Simulation summary

Within r²SCAN ΔSCF on r²SCAN+rVV10 geometries, a surface Al atom (bonded to 3 N, and to Cl of the adsorbate; 1.8 Å below the adsorbate-free surface's top heavy atom; one of 2 alike) beside intact adsorbed BCl3 on partially F-terminated AlN(0001) (three F to every four top Al atoms) (θ = 1.00 nm⁻²) (remark: its lab check passed, but had no case like this; the slab has an unscreened polarization field; the slab's own field lowers the top's lines by roughly 0.55 eV against the substrate's; its calibration, in a metal, may not carry over; a bond of the surface opens) is found to have a core-level Al 2p3/2 binding energy (from the vacuum level of the adsorbate-free surface, calibrated to one measured line) of 80.33 eV.
Within r²SCAN ΔSCF on r²SCAN+rVV10 geometries, a surface Al atom (bonded to 3 O, and to C of the adsorbate; 0.4 Å above the adsorbate-free surface's top heavy atom) beside intact adsorbed CH2 on bare (0001) surface of α-Al2O3 (θ = 0.73 nm⁻²) (remark: its calibration, in a metal, may not carry over) is found to have a core-level Al 2p3/2 binding energy (from the vacuum level of the adsorbate-free surface, calibrated to one measured line) of 78.36 eV.
Within r²SCAN ΔSCF on r²SCAN+rVV10 geometries, a surface Al atom (bonded to 6 Ru and 3 Al, and to Ru of the adsorbate; 0.2 Å below the adsorbate-free surface's top heavy atom; one of 2 alike) beside intact adsorbed (benzene)(1,3-cyclohexadiene)ruthenium on clean RuAl(110) surface (θ = 1.00 nm⁻²) (remark: its lab check passed, but had no case like this; partly dissociated, with a bond stretched by over 18%; its calibration, in a metal, may not carry over; at best metastable, as a reacted form is lower) is found to have a core-level Al 2p3/2 binding energy (from the Fermi level, calibrated to one measured line) of 71.50 eV.
Within r²SCAN ΔSCF on r²SCAN+rVV10 geometries, a surface Al atom (bonded to 9 Al, and to N of the adsorbate; 0.1 Å above the adsorbate-free surface's top heavy atom; one of 2 alike) beside reacted NO (split into N (on Al) and O (on Al)) on clean Al(111) (θ = 0.91 nm⁻²) (remark: its lab check passed, but had no case like this; other products may be lower) is found to have a core-level Al 2p3/2 binding energy (from the Fermi level, calibrated to one measured line) of 72.67 eV, a core-level Al 2p3/2 binding-energy shift (relative to the substrate's own line) of 0.02 eV, an initial-state part of the Al 2p3/2 shift (relative to the substrate's own line) of -0.16 eV and a final-state (screening) part of the Al 2p3/2 shift (relative to the substrate's own line) of 0.18 eV.
An Al atom (in C2H6Al; bonded to 2 C, and to 3 Co of the surface) of the adsorbed product of the step AlMe3 → AlMe2* + Me* on bare Co(0001) (coverage 1.19 per nm²) was studied in PBEsol ΔSCF on r²SCAN+rVV10 geometries (remark: its lab check passed, but had no case like this; its calibration, in a metal, may not carry over; the product may have lower forms), where its core-level Al 2p3/2 binding energy (from the Fermi level, calibrated to one measured line) equals 72.23 eV.
Within PBEsol ΔSCF on r²SCAN+rVV10 geometries, an Al atom (in AlCl2; bonded to 2 Cl, and to 4 W of the surface) of the adsorbed product of the step AlCl3 → AlCl2* + Cl* on clean W(110) (θ = 0.88 nm⁻²) (remark: its lab check passed, but had no case like this; its calibration, in a metal, may not carry over; the product may have lower forms) is found to have a core-level Al 2p3/2 binding energy (from the Fermi level, calibrated to one measured line) of 73.00 eV.
Within PBEsol ΔSCF on r²SCAN+rVV10 geometries, an Al atom (in C2H5Al; bonded to C, and to 3 O of the surface) of the adsorbed product of the step O-H* + O-AlEt2* → (O)2AlEt* + C2H6 (earlier: AlEt3 monomer binds at O-H and loses Et as C2H6) on amorphous Ta2O5 surface with OH at an areal density of 4.7 nm⁻² (θ = 0.79 nm⁻²) (remark: its lab check passed, but had no case like this; one small patch, and a learned potential made the glass; the surface is metastable, as it has a lower form; its calibration, in a metal, may not carry over; the product may have lower forms) is found to have a core-level Al 2p3/2 binding energy (from the vacuum level of the adsorbate-free surface, calibrated to one measured line) of 78.23 eV.
An Al atom (in AlClHO; bonded to O and Cl, and to 2 O of the surface) of the adsorbed product of the step O-AlMeCl* + H2O → O-AlCl(OH)* + CH4 (earlier: AlMe2Cl monomer binds at O-H and loses Me as CH4) on hydroxyl-covered hexagonal La2O3(0001) bearing 10.0 OH groups per square nanometer (θ = 0.83 nm⁻²) was studied in r²SCAN ΔSCF on r²SCAN+rVV10 geometries (remark: its lab check passed, but had no case like this; one of several forms of this termination; the surface is metastable, as it has a lower form; its calibration, in a metal, may not carry over; the product may have lower forms; a little less sure, as it converged slowly), where its core-level Al 2p3/2 binding energy (from the vacuum level of the adsorbate-free surface, calibrated to one measured line) equals 77.47 eV.